DFT results

chlorine interstitial at the Ti5Si3(0001)/Si0.5Ge0.5(111) interface, impurity sheet density 1.88×10¹⁴ cm⁻²; r2SCAN (remark: the contact is strongly strained; a lone dopant may differ; an idealized interface; this method failed its lab check); energy difference, bulk interstitial in Si0.5Ge0.5 minus principal interface site 2.27 eV; E_rel of the interface interstitial vs. the main interface site 0.00 eV; energy difference, bulk interstitial in Ti5Si3 minus principal interface site -1.90 eV
bismuth replacing silicon at the interface between ScSi(010) and Si(001), impurity sheet density 1.69×10¹⁴ cm⁻²; r2SCAN (remark: a lone dopant may differ; an idealized interface; this method failed its lab check); energy on the substitutional site in the interior of Si relative to the main interface site 1.05 eV; substitutional impurity energy in the seventh atomic plane of silicon, referenced to the principal interface site 1.06 eV; energy difference ΔE (substitutional site in the 3rd Si atomic plane minus main interfacial site) 1.11 eV; energy with respect to the main interfacial site when replacing Si in the first atomic layer of silicon 0.00 eV; energy of the impurity replacing Si in the third atomic layer of ScSi with respect to the main interface site 0.72 eV; energy difference ΔE (Si site in the bulk-like region of ScSi minus main interfacial site) 0.66 eV